amorphous In₂O₃, O atom (of a hydroxyl; neighbours In at 2.15 Å (which has 5 O), In at 2.22 Å (5 O), In at 2.44 Å (6 O); H at 0.967 Å; 0.97 Å from the defect) at interstitial H (charge -1; as a hydroxyl; nearest metals In at 2.5 Å, In at 2.5 Å, In at 2.6 Å, In at 2.8 Å and In at 2.8 Å) by r2SCAN ΔSCF (remark: a learned potential made the glass; it may ionize in a larger cell; metals trap two of the electrons, and in HSE06 such forms are almost never as stable as charge +1; includes a lasting rearrangement of the glass; without the cell's charged background, about 0.2 eV higher per unit of positive charge) -> O 1s core-level binding energy shift relative to the O average in the defect-free film 1.30 eV
α-cristobalite SiO2(101) with 4.9 single silanols per nm², etch step (*O)3Si(OH) + HI(g) → (*O)3SiI + H2O(g) (HI replacing OH), 1.63 nm² cell by r2SCAN+rVV10 (remark: not checked against measurements) -> reactant adsorption energy before reaction (negative means binding) -0.30 eV, overall reaction energy, separated reactants to separated products 0.47 eV, most favorable ΔE_r among the sites examined, with reactants and products both at infinite separation 0.40 eV, energy change from the separated reactants to the products as adsorbed, desorption not included -0.10 eV, energy to desorb the gaseous product 0.57 eV
reaction Ir(acac)(CO)2* → Ir(acac)(CO)* + CO* on Al/Ir-terminated IrAl(110), acac: acetylacetonate by harmonic transition-state theory on r2SCAN+rVV10//rev-vdW-DF2 (remark: the same calculation in rev-vdW-DF2 missed its lab check on barriers) -> log10 of the rate constant of the forward reaction in s⁻¹ at 200 °C 7.5, log10 of the rate constant of the forward reaction in s⁻¹ at 300 °C 8.5, log10 of the rate constant of the forward reaction in s⁻¹ at 400 °C 9.2, log10 of the reverse rate coefficient in s⁻¹ per surface site at 300 °C, for unit coverages of the reacting species 2.8, log10 of the reactive sticking coefficient at 300 °C 0.0
alpha-Al2O3 (R-3c), In on Al's site, charge -1, spin 1/2, about C3 symmetry, nucleus: O with 4 Al at 1.85 to 1.99 Å, 3.15 Å from the atom with the most spin, mean of 3 alike by r2SCAN on HSE06 geometries (remark: this charge is never the stable one) -> ¹⁷O quadrupolar coupling constant C_Q 2.22 MHz, spin density integrated over the atom's Voronoi cell 0.006 electrons
surface reaction BH₂OCH(CH₂N(CH₃)₂)(CH₃)(ads) → dmap(ads) + BH₂(ads) on Ni(111), dmap: 1-dimethylamino-2-propoxide by rev-vdW-DF2 (remark: this method missed its lab check) -> E_TS − E_IS, with the adsorbed reactant as initial state 1.08 eV, transition-state level on the energy profile, with the gas-phase reactant as zero -0.65 eV
reaction Mo(N(CH3)2)3(NH3)* → Mo(N(CH3)2)3* + NH3* on Mo/N-terminated β-Mo2N(001) by optB88-vdW//rev-vdW-DF2 (remark: the same calculation in rev-vdW-DF2 missed its lab check) -> E_TS − E_IS, with the adsorbed reactant as initial state 0.62 eV
a-InGaO (In:Ga = 1:1), In atom (with a share of the trapped electrons; neighbours O at 2.15, 2.19, 2.20, 2.20 and 2.50 Å; nearest metal In at 2.78 Å; 3.6 Å from the defect) at interstitial H (charge -1; as a hydroxyl; nearest metals Ga at 2.5 Å, In at 2.7 Å, Ga at 2.8 Å, In at 3.1 Å and Ga at 3.3 Å) by HSE06 ΔSCF on r2SCAN geometries (remark: not checked against measurements; a learned potential made the glass; it may ionize in a larger cell; metals trap two of the electrons, and in HSE06 such forms are almost never as stable as charge +1; includes a lasting rearrangement of the glass; without the cell's charged background, about 0.2 eV higher per unit of positive charge) -> In 3d core-level binding energy shift relative to the In average in the defect-free film -0.66 eV
bare CoSi2(111), ending in a Si-Co-Si trilayer, C atom (in C2F3O; bonded to O and C, and to Co of the surface) of reacted CF3COOH (split into OH (on Co and Si) and C2F3O (on Co and Si)), coverage 0.91 per nm² by r2SCAN ΔSCF on r2SCAN+rVV10 geometries (remark: not checked against measurements; other products may be lower) -> work-function-corrected C 1s BE shift (adsorbate-free surface Φ added) relative to C bonded to 2 O and C in gas-phase CF₃COOH -6.09 eV, initial-state contribution to the C 1s core-level shift relative to C bonded to 2 O and C in gas-phase CF₃COOH (work function of the adsorbate-free surface added) -0.79 eV, ΔBE_final-state(C 1s) relative to C bonded to 2 O and C in CF₃COOH(g) after adding Φ of the adsorbate-free surface -5.30 eV